compound, symmetry, system, theory, result
Sr2PtO4, "Imma, No. 74", -, r2SCAN, frequency of the lowest Γ-point optical mode (negative values denote imaginary frequencies) 72.56 cm^-1
In6N3S2O, "C2/m, No. 12", -, PBEsol, frequency of the lowest Γ-point optical mode (negative values denote imaginary frequencies) -126.7 cm^-1
InGaSe2I2, Cm, -, HSE06+D3(BJ), frequency of the lowest Γ-point optical mode (negative values denote imaginary frequencies) 32.94 cm^-1
PtPbBiO6, "P312, No. 149", "(0001) biaxial strain, ε_∥ = +2.4%, ε_⊥ = 0", SevenNet-0 (machine-learned potential), frequency of the lowest Γ-point optical mode (negative values denote imaginary frequencies) 49.09 cm^-1
NbMo, Cmm2, -, PET-OMAD-S (machine-learned potential), frequency of the lowest Γ-point optical mode (negative values denote imaginary frequencies) 61.13 cm^-1
TiRh2Al3, P4/mmm, +1.5% biaxial strain in the (001) plane, r2SCAN, frequency of the lowest Γ-point optical mode (negative values denote imaginary frequencies) 114.7 cm^-1
Al5Sb3Te3, "Pmm2, No. 25", -, PET-MAD-S 1.6 (machine-learned potential), frequency of the lowest Γ-point optical mode (negative values denote imaginary frequencies) 38.04 cm^-1
cubic antiperovskite Ba3SnO, -, -, PET-OMAD-S (machine-learned potential), frequency of the lowest Γ-point optical mode (negative values denote imaginary frequencies) 35.51 cm^-1
AlS, "P63/mmc, No. 194", -, r2SCAN+D3(BJ), frequency of the lowest Γ-point optical mode (negative values denote imaginary frequencies) 27.24 cm^-1
La6Al2O, "Fm-3m, No. 225", "ε_[110] = +1.5%, uniaxial", r2SCAN, frequency of the lowest Γ-point optical mode (negative values denote imaginary frequencies) 11.54 cm^-1
CsYCdI6, P312, -, PBEsol, frequency of the lowest Γ-point optical mode (negative values denote imaginary frequencies) 22.47 cm^-1; ⟨ε_∞⟩ 3.709; n_∞ (orientational average) 1.926; birefringence (n_e − n_o) -0.226
Mg3ZnTe4, "P-43m, No. 215", -, PBEsol, frequency of the lowest Γ-point optical mode (negative values denote imaginary frequencies) 50.57 cm^-1
GaSbO4, "F-43m, No. 216", -, MACE-MPA-0 (machine-learned potential), frequency of the lowest Γ-point optical mode (negative values denote imaginary frequencies) -132.1 cm^-1
Ta3Hg, "Pm-3n, No. 223", -, r2SCAN, frequency of the lowest Γ-point optical mode (negative values denote imaginary frequencies) 61.18 cm^-1
A15 Ta3Au, -, +1% (001) biaxial strain, HSE06, frequency of the lowest Γ-point optical mode (negative values denote imaginary frequencies) 73.20 cm^-1
Cu3Au-type Pt3Cd, -, +1.6% (001) biaxial strain, HSE06, frequency of the lowest Γ-point optical mode (negative values denote imaginary frequencies) 103.8 cm^-1